HSE06 predicts that the complex formed by a vanadium substitutional on Si and a B substitutional on C in 4H-SiC (remark: shallow levels aren't counted) has a highest stable charge of 0 e and a lowest stable charge of -2 e. HSE06 predicts that the O–La complex (O$_{\mathrm{i}}$–La$_{\mathrm{Al}}$) in alpha-Al$_{2}$O$_{3}$ (remark: shallow levels aren't counted) has a highest stable charge of 2 e and a lowest stable charge of -2 e. HSE06 predicts that Cl on O's site next to Mg on Zr's site in monoclinic ZrO2 [P21/c] (remark: shallow levels aren't counted) has a highest stable charge of 3 e and a lowest stable charge of -2 e. HSE06 gives the Y–Y complex (Y$_{\mathrm{Hf}}$–Y$_{\mathrm{Hf}}$) in monoclinic HfO$_{2}$ [P2$_{1}$/c] (remark: the host may rearrange around Y_Hf–Y_Hf(+1); shallow levels aren't counted) a highest stable charge of 1 e. HSE06 predicts that Be on Ga's site next to Zn on Ga's site in wurtzite GaN [P63mc] (remark: the host may rearrange around Be_Ga–Zn_Ga(+1); shallow levels aren't counted) has a highest stable charge of 1 e.